Computed values

When SmMoO4 (space group I4_1/amd, No. 141) is calculated with HSE12s, the largest spin moment on one atom is 4.939 μB.